## Zr2Ir3Ga intermetallic (P6_3/mmc)
DFT-r2SCAN results
imaginary dielectric function ε2 (interband only) at 0.5 eV: 80
imaginary dielectric function ε2 (interband only) at 0.75 eV: 53
imaginary dielectric function ε2 (interband only) at 1 eV: 35
imaginary dielectric function ε2 (interband only) at 1.25 eV: 41
imaginary dielectric function ε2 (interband only) at 1.5 eV: 38
imaginary dielectric function ε2 (interband only) at 2 eV: 23

## Mg2RhIrO8 (magnesium rhodium iridium oxide) (Cmmm)
DFT-r2SCAN results
imaginary dielectric function ε2 (interband only) at 0.5 eV: 7.8
imaginary dielectric function ε2 (interband only) at 0.75 eV: 11
imaginary dielectric function ε2 (interband only) at 1 eV: 9.7
imaginary dielectric function ε2 (interband only) at 1.25 eV: 8.6
imaginary dielectric function ε2 (interband only) at 1.5 eV: 10
imaginary dielectric function ε2 (interband only) at 2 eV: 16

## Zr6Co2Ag intermetallic (Immm)
DFT-r2SCAN results
imaginary dielectric function ε2 (interband only) at 0.5 eV: 85
imaginary dielectric function ε2 (interband only) at 0.75 eV: 61
imaginary dielectric function ε2 (interband only) at 1 eV: 49
imaginary dielectric function ε2 (interband only) at 1.25 eV: 38
imaginary dielectric function ε2 (interband only) at 1.5 eV: 30
imaginary dielectric function ε2 (interband only) at 2 eV: 20

## ScZrTi intermetallic (P-3m1)
DFT-r2SCAN results
imaginary dielectric function ε2 (interband only) at 3 eV: 14
imaginary dielectric function ε2 (interband only) at 5 eV: 5.3

## palladium diselenide (Pbcn)
DFT-r2SCAN results
imaginary dielectric function ε2 (interband only) at 0.5 eV: 81
imaginary dielectric function ε2 (interband only) at 0.75 eV: 52
imaginary dielectric function ε2 (interband only) at 1 eV: 44
imaginary dielectric function ε2 (interband only) at 1.25 eV: 25
imaginary dielectric function ε2 (interband only) at 1.5 eV: 19
imaginary dielectric function ε2 (interband only) at 2 eV: 14

## Sr2Ag2Sn3 intermetallic (Cmcm)
DFT-r2SCAN results
imaginary dielectric function ε2 (interband only) at 0.5 eV: 22
imaginary dielectric function ε2 (interband only) at 0.75 eV: 18
imaginary dielectric function ε2 (interband only) at 1 eV: 14
imaginary dielectric function ε2 (interband only) at 1.25 eV: 8.9
imaginary dielectric function ε2 (interband only) at 1.5 eV: 9.7
imaginary dielectric function ε2 (interband only) at 2 eV: 21

## Zr4Ru7Si6 (zirconium ruthenium silicide) (Im-3m)
DFT-r2SCAN results
imaginary dielectric function ε2 (interband only) at 0.5 eV: 44
imaginary dielectric function ε2 (interband only) at 0.75 eV: 44
imaginary dielectric function ε2 (interband only) at 1 eV: 21
imaginary dielectric function ε2 (interband only) at 1.25 eV: 19
imaginary dielectric function ε2 (interband only) at 1.5 eV: 17
imaginary dielectric function ε2 (interband only) at 2 eV: 33

## YZrAs2 (yttrium zirconium arsenide) (R-3m)
DFT-r2SCAN results
imaginary dielectric function ε2 (interband only) at 0.5 eV: 11
imaginary dielectric function ε2 (interband only) at 0.75 eV: 7.6
imaginary dielectric function ε2 (interband only) at 1 eV: 7.7
imaginary dielectric function ε2 (interband only) at 1.25 eV: 6.3
imaginary dielectric function ε2 (interband only) at 1.5 eV: 6.7
imaginary dielectric function ε2 (interband only) at 2 eV: 8.3